SrPbCu$_{4}$O$_{4}$ (P$\bar{1}$), temperature: 300 / Boltzmann equation in r2SCAN+U / mean phonon thermal conductivity κ$_{ph}$ at 300 K calculated using r2SCAN with a Hubbard U correction 0.85 W/(m·K) / κ$_{lat}$ along the lowest-conductivity axis (T = 300 K, BTE, r²SCAN+U) 0.77 W/(m·K) / κ$_{L}$,max/κ$_{L}$,min at 300 K from the r²SCAN+U phonon BTE 1.24 / mean phonon Γ/ω at 300 K (r2SCAN+U BTE) 5.22 % / κ$_{C}$/(κ$_{P}$ + κ$_{C}$) at T = 300 K (r2SCAN+U phonon BTE) 44.55 %
calcite-type chromium orthoborate, temperature: 300 / Boltzmann equation in r2SCAN+U (remark: without scattering by spins) / mean phonon thermal conductivity κ$_{ph}$ at 300 K calculated using r2SCAN with a Hubbard U correction 49.5 W/(m·K) / κ$_{lat}$ along the lowest-conductivity axis (T = 300 K, BTE, r²SCAN+U) 46.42 W/(m·K) / κ$_{L}$,max/κ$_{L}$,min at 300 K from the r²SCAN+U phonon BTE 1.10
NiMn(BO3)2 (R-3), temperature: 300 / Boltzmann equation in r2SCAN+U (remark: without scattering by spins) / mean phonon thermal conductivity κ$_{ph}$ at 300 K calculated using r2SCAN with a Hubbard U correction 23.9 W/(m·K) / κ$_{lat}$ along the lowest-conductivity axis (T = 300 K, BTE, r²SCAN+U) 18.77 W/(m·K) / κ$_{L}$,max/κ$_{L}$,min at 300 K from the r²SCAN+U phonon BTE 1.41
ferric antimonate (Cmmm), temperature: 300 / Boltzmann equation in r2SCAN+U (remark: without scattering by spins) / mean phonon thermal conductivity κ$_{ph}$ at 300 K calculated using r2SCAN with a Hubbard U correction 29.2 W/(m·K) / κ$_{lat}$ along the lowest-conductivity axis (T = 300 K, BTE, r²SCAN+U) 18.18 W/(m·K) / κ$_{L}$,max/κ$_{L}$,min at 300 K from the r²SCAN+U phonon BTE 2.30